DFT results

At the r²SCAN+rVV10 level, one triplet O2 molecule in hydrogenated amorphous silicon, with 10% H (modelled as H12Si108) (remark: not checked against measurements; a learned potential made the glass; the search can miss sites where the gas takes an electron or reacts; for the intact gas, which may also react with the glass; in some cells the gas is partly an ion, which semilocal DFT favours, or some of the gas's spin passes to the glass, or another electronic state may be lower) shows a median lowest-site insertion energy E<sub>ins</sub> (5 cells, free-gas reference, negative = bound) of -0.15 eV and a dissolution energy at the most favorable site including zero-point energy (referenced to the free gas, negative for binding, median across 5 cells) of -0.14 eV.
According to r2SCAN, a Zn atom (bonded to 5 O; 3.13 Å from the defect) at an O vacancy (charge 0; the missing O was bonded to 3 Ga; nearest metals Ga at 1.5 Å, Ga at 1.7 Å, Ga at 2.3 Å, Ga at 3.1 Å and Zn at 3.1 Å) in amorphous InGaZnO_x (In/Ga/Zn molar ratio 1/4/1) (remark: such values missed their lab check; a learned potential made the glass) has a ⁶⁷Zn quadrupolar coupling constant C_Q of 13.3 MHz and an EFG asymmetry parameter η of 0.78.
At the RPBE-D3//r²SCAN+rVV10 level, AlMe2Cl adsorbed on α-cristobalite SiO2(101) with 2.4 OSiMe3 and 2.4 OH per nm² (molecular adsorption, coverage 0.61 nm⁻²) (remark: not checked against measurements; distant slab atoms move, so it may depend on the cell's size; one of several forms of this termination; counts from the monomer, though the vapour can be largely dimers) shows a binding energy to the surface (negative if bound) of -0.86 eV.
According to HSE06 on r²SCAN geometries, an O atom (bonded to 2 Ga and 1 Zn; 3.55 Å from the defect) at an O vacancy holding one H (charge -1; as H on metal; the missing O was bonded to 2 In, 1 Ga and 1 Zn; nearest metals Zn at 1.6 Å, In at 2.0 Å, In at 2.7 Å, Ga at 3.3 Å and Zn at 3.4 Å) in amorphous InGaZnO<sub>4</sub> with a low mass density of 5.53 g cm⁻³ (remark: such values missed their lab check; a learned potential made the glass; metals trap two of the electrons, and in HSE06 such forms are almost never as stable as charge +1; includes a lasting rearrangement of the glass) has a C_Q(¹⁷O) of 6.12 MHz.
At the HSE06 level, a Si dangling bond (two Si and one O back bonds) near the interface of La-doped HfO<sub>2</sub>/SiO<sub>2</sub>/Si(001) (distance from interface 1 0.5 Å, within Si, upper (001) face adjoining SiO<sub>2</sub>) (remark: one site in one model; this method failed its lab check) shows a thermodynamic transition level ε(0/-1) relative to the Si valence band maximum of 1.12 eV, an E<sub>C</sub> − E<sub>t</sub> (0/-1, Si) of 0.01 eV, a trap energy E<sub>T</sub> − E<sub>V</sub> for the 0/-1 transition, with respect to the a-SiO<sub>2</sub> valence band of 5.04 eV, an E<sub>CBM</sub>(a-SiO<sub>2</sub>) − ε(0/-1) of 2.43 eV, a trap energy E<sub>T</sub> − E<sub>V</sub> for the 0/-1 transition, with respect to the a-HfO<sub>2</sub> valence band of 3.46 eV and an E<sub>CBM</sub>(a-HfO<sub>2</sub>) − ε(0/-1) of 2.10 eV.
At the r2SCAN level, the (43-71) twin boundary in A3 Ru (remark: not checked against measurements) shows a work of separation, W<sub>sep</sub> of 5.35 J m⁻².
According to r²SCAN on HSE06 geometries, As on N's site in β-Si3N4 (space group P63/m) (charge -3, spin 1/2, on the N site with 3 Si at a mean 1.74 Å, about C1 symmetry, nucleus: Si with 4 N at 1.71 to 1.75 Å, 3.44 Å from the atom with the most spin) (remark: this charge is never the stable one; the isotropic part lacks core polarization) has an isotropic HFCC of ²⁹Si of -13.5 MHz and a ²⁹Si dipolar hyperfine coupling T (A∥ = a<sub>iso</sub> + 2T) of -1.25 MHz.
At the ωB97X-D3(BJ) level, gaseous BEtCl⁺ (singlet, cation of: chloro(ethyl)boron) shows a Hirshfeld charge of the boron atom of 0.45 e, a Hirshfeld charge on the ethyl group of 0.28 e and a Hirshfeld charge of the chlorine atom of 0.27 e.
At the HSE06 level, N on O's site next to interstitial H in anatase TiO2 (space group I41/amd) (charge +1, spin 1/2, about Cs symmetry, nucleus: N with 1 H at 1.03 Å and 3 Ti at 2.07 to 2.47 Å, part of the defect and with the most spin) (remark: this charge is never the stable one) shows a N<sub>p</sub>↑ − N<sub>p</sub>↓ in the atom's PAW sphere of 0.534 electrons.
According to r²SCAN+rVV10, Sc-doped wurtzite AlN with Sc on 12.5% of cation sites (stress-free, Al<sub>42</sub>Sc<sub>6</sub>N<sub>48</sub> SQS supercell, one configuration) (remark: the same calculation in HSE06 missed its lab check) has a calculated band gap (counting any defect levels) of 4.6 eV.
According to ωB97M-V//ωB97X-D3(BJ), the gas-phase dissociative electron attachment e⁻ + SiCl2(NMe2)2 → SiCl2(NMe2)⁻ + NMe2 (remark: not checked against measurements) has a thermochemical threshold E<sub>th</sub>(0 K) of 1.85 eV.
According to ωB97M-V//ωB97X-D3(BJ), gaseous VO(NH2)2 (name: diamidooxovanadium) (remark: not checked against measurements; unsure, as CCSD(T) disagrees) has a vertical IE of 8.31 eV and an ionization energy (adiabatic) of 8.02 eV.
At the LAK on r²SCAN geometries level, an O atom (bonded to 3 In at 2.08 to 2.18 Å) in amorphous In<sub>2</sub>O<sub>3</sub> (a-In<sub>2</sub>O<sub>3</sub>) (defect-free quenched configuration #2) (remark: such values missed their lab check; a learned potential made the glass) shows a C_Q(¹⁷O) of 2.71 MHz.
At the optB88-vdW//rev-vdW-DF2 level, the dissociation of adsorbed SiH<sub>3</sub>Cl into adsorbed SiH<sub>2</sub>Cl and H on the Co/Si-terminated CoSi<sub>2</sub>(110) surface (remark: the same calculation in rev-vdW-DF2 missed its lab check; it probably has a faster way to split; the saddle is mainly another motion than the bond's breaking) shows a reaction barrier measured from the adsorbed reactant of 0.05 eV and an E<sub>TS</sub> − E(gas-phase reactant) of -0.44 eV.
According to r²SCAN+rVV10, a free-standing (111) slab of polar orthorhombic (Pca21) Hf<sub>0.5</sub>Zr<sub>0.5</sub>O<sub>2</sub> with 5 cation layers (unpassivated surfaces, +3% equibiaxial strain, polar direction c, Hf and Zr ordered in alternate layers) (remark: not checked against measurements; includes the effect of the field from its faces' net charge) has a surface excess energy per unit area, averaged over both sides and referenced to the equally strained crystal of 1.669 J m⁻² and a total energy referenced to the zero-strain bulk monoclinic phase (space group P21/c) of 601.9 meV per cation.
At the HSE06+D3(BJ) level, a Se vacancy with added H near the interface of amorphous HfO2 on monolayer WSe2 (d = 1.6 Å from interface 1 into ML WSe<sub>2</sub>) (remark: one site in one model; not checked against measurements) shows a binding energy (positive if bound) relative to interstitial H 0.3 Å into the monolayer WSe2 (Fermi level at mid-gap of monolayer WSe2) of -0.14 eV and a binding energy (positive if bound) relative to interstitial H 0.3 Å into the monolayer WSe2 (Fermi level at the CBM of monolayer WSe2) of 0.39 eV.
At the LAK on r²SCAN geometries level, aluminum-doped Si<sub>3</sub>Ge (P-4m2) containing 3.8×10²⁰ cm⁻³ of substitutional Al_Ge (3.12% of that sublattice) (ordered alloy, neutral dopants in a periodic supercell, undoped r2SCAN lattice parameters, without SOC) (remark: not checked against measurements) shows a depth of the Fermi level below the VBM of 0.175 eV and an ε<sub>c</sub> − ε<sub>F</sub> of 1.066 eV.
At the scalar-relativistic Hartree-Fock level, an isolated Zn⁰–As⁰ atom pair (lowest state found, referenced to the free atoms) (remark: not checked against measurements) shows a V(r = 1.2 Å) of 42.43 eV, a V(r = 1.3 Å) of 28.07 eV, a V(r = 1.4 Å) of 18.85 eV, a V(r = 1.5 Å) of 12.77 eV, a V(r = 1.6 Å) of 8.705 eV and a V(r = 1.8 Å) of 4.156 eV.
According to optB88-vdW//rev-vdW-DF2, AlI<sub>2</sub>/Mo(321) (remark: the same calculation in rev-vdW-DF2 missed its lab check; a bond is so stretched that an adsorbate may be little more than its pieces; some starts fell apart, so it may be short-lived) has a formation energy (reference species: Al(s), HI(g), H<sub>2</sub>(g)) of -4.64 eV.
According to HSE06, the N-H pair (N<sub>O</sub>–H<sub>i</sub>) in alpha-Al<sub>2</sub>O<sub>3</sub> (charge +1, spin 1/2, about C1 symmetry, nucleus: O with 4 Al at 1.86 to 1.99 Å, 2.74 Å from the atom with the most spin) has a ¹⁷O A-tensor eigenvalue of smallest magnitude of 0.94 MHz, an oxygen-17 hyperfine interaction tensor eigenvalue with the middle absolute value of 1.01 MHz, a ¹⁷O A-tensor eigenvalue of largest magnitude of -21.9 MHz and a core-polarisation term of the isotropic ¹⁷O HFCC of 6.13 MHz.
At the ωB97M-V//ωB97X-D3(BJ) level, the gas-phase ligand exchange Co(acac)2 + BH3 → CoH(acac) + BH2OC(CH3)(CHC(CH3)(O)) (acac: acetylacetonate) (remark: not checked against measurements) shows a transition-state enthalpy at 298 K (relative to the separated reactants, quartet path, step 2 of 2) of 23.0 kJ/mol.
At the DLPNO-CCSD(T)/CBS//B3LYP-D4 plus ωB97M-V/SMD solvation level, the rupture of the Si–Cl bond of the post-halogen-etch silicon model cluster SiH(SiH<sub>3</sub>)<sub>2</sub>–Cl by HF(aq) (3 additional explicit water molecules, 1 M etchant, associative mechanism) (remark: this method missed its lab check) shows a Gibbs free energy of association of the separated reactants into the reactant complex at 25 °C of 31.9 kJ/mol, a ΔG‡(TS1) relative to separated reactants (Si–F formation + 2 H transfers, 25 °C) of 44.2 kJ/mol, a G(adduct intermediate) − G(separated reactants) at 25 °C of 16.0 kJ/mol and a free energy of the product complex with respect to the isolated reactants at 25 °C of 4.6 kJ/mol.
At the HSE06+rVV10 on r²SCAN+rVV10 geometries level, Pd single atom + V_S(top) + V_S(bottom), nearest pair, in free-standing 1T-HfS<sub>2</sub> monolayer (relaxed adsorbed position, 46 atoms per periodic cell of the sheet) shows a highest occupied level relative to vacuum on the atom side of -5.00 eV and a bottom empty electronic level, measured from the vacuum level on the side where the atom sits of -4.69 eV.
According to r2SCAN, an O atom (bonded to 1 Ga and 3 Zn; 3.86 Å from the defect) at an O vacancy holding two H (charge +2; as one H on metal and a hydroxyl; the missing O was bonded to 4 Zn; nearest metals Zn at 2.1 Å, Zn at 2.2 Å, Zn at 2.3 Å, Zn at 2.8 Å and Zn at 3.7 Å) in amorphous Ga-Zn mixed oxide with a molar Ga-to-Zn ratio of 1:5 (remark: such values missed their lab check; a learned potential made the glass; the sign means little, as η is near 1) has a C_Q(¹⁷O) of -2.46 MHz and an EFG asymmetry parameter η of 0.92.
At the ωB97M-V//ωB97X-D3(BJ) level, the gas-phase dissociation ZnEt(NCO)⁺ → ZnEt + NCO⁺ (remark: not checked against measurements) shows a dissociation energy D_0 of 6.58 eV.
According to LDA, Pca2₁ Hf<sub>0.5</sub>Zr<sub>0.5</sub>O<sub>2</sub> with 6.25% Ti on the cation sites (coherently strained (001) film, +1% biaxial, disorder represented by one Hf<sub>15</sub>Zr<sub>15</sub>Ti<sub>2</sub>O<sub>64</sub> quasirandom cell, single ferroelectric domain, 1-axis long, 3-axis parallel to the fluorite-referenced polarization) (remark: not checked against measurements) has a stiffness tensor element c<sub>11</sub> of 330 GPa, a stiffness tensor element c<sub>22</sub> of 384 GPa, a stiffness tensor element c<sub>33</sub> of 361 GPa, a stiffness tensor element c<sub>23</sub> of 117 GPa, a stiffness tensor element c<sub>13</sub> of 93 GPa and a stiffness tensor element c<sub>12</sub> of 117 GPa.
At the r2SCAN level, He in an interstitial position in TiSi<sub>2</sub> (space group Fddd, no. 70) (a further low-energy position, He adjacent to 2 Ti and 1 Si, 1.34 Å off the closest undisplaced Si site) (remark: not checked against measurements) shows an energy relative to the most stable r2SCAN site (He with 1 Ti and 2 Si neighbors, host Si displaced off the lattice sites) excluding zero-point energy of 0.04 eV.
At the PBE0-D3(BJ)//ωB97X-D3(BJ) level, gaseous WOBr3⁻ (triplet, anion of: tribromooxotungsten) (remark: the singlet is spin-contaminated, so the true gap is probably about twice this) shows a singlet–triplet electronic energy gap (E<sub>S</sub> − E<sub>T</sub>) of 0.27 eV.
According to HSE06 (partly with r²SCAN force constants) + T-matrix and Boltzmann transport, H on N's site in wurtzite InN (space group P63mc) (charge +2, no free-carrier scattering, 1e20 defects/cm³, averaged over directions) (remark: the same calculation in r2SCAN missed its lab check on dopants that give free carriers; the defect's scattering is probably a little low; rough, as an atom is too loosely held to be harmonic) has a reduction in lattice thermal conductivity at 300 K of 68 % and an increase in thermal resistivity at 300 K of 16 m K/kW.
According to CCSD(T)//ωB97X-D3(BJ), the reaction Ni(CO)<sub>2</sub>(NH<sub>3</sub>)(g) + e⁻ → Ni(CO)<sub>2</sub>⁺(g) + NH<sub>3</sub>(g) + 2e⁻ (remark: not checked against measurements; a large triples correction) has a thermochemical threshold E<sub>th</sub>(0 K) of 8.94 eV.
At the harmonic transition-state theory on optB88-vdW//rev-vdW-DF2 level, the reaction Ti(cyclo[CCHCHCHCH])Cl3* → TiCl3* + cyclo[CCHCHCHCH]* on Si-terminated TiSi(210) (axes b < c < a) (remark: the same calculation in rev-vdW-DF2 missed its lab check on barriers) shows a 300 °C reverse rate constant per site at unit coverages, log10(k/s⁻¹) of 10.9.
According to LDA, Gd,Si-codoped t-ZrO<sub>2</sub> (P42/nmc) with 12.5% Gd and 6.25% Si on the cation sublattice and 3.12% of O sites vacant for charge compensation (stress-free, Zr<sub>26</sub>Gd<sub>4</sub>Si<sub>2</sub>O<sub>62</sub> SQS supercell, one configuration) (remark: the same calculation in r2SCAN+rVV10 missed its lab check; the tetragonal cell is distorted, and is tetragonal only on average) has a ⟨ε^S⟩, static relative permittivity of 30.6, a minimum principal static dielectric constant (clamped, constant strain) of 26.0, a second-largest principal static permittivity at constant strain of 32.7 and an ε<sub>max</sub>^S (static, largest principal value) of 33.2.